{"formula": "Ba4PdTe3", "sg": "Im-3m, #229", "xc": "r²SCAN, of the electrons alone, at long wavelengths", "optical birefringence": 0.000, "optical index n": 3.356}
{"formula": "RaPb2Cl6", "sg": "Immm, #71", "xc": "r²SCAN, of the electrons alone", "optical birefringence": 0.007, "optical index n": 1.930}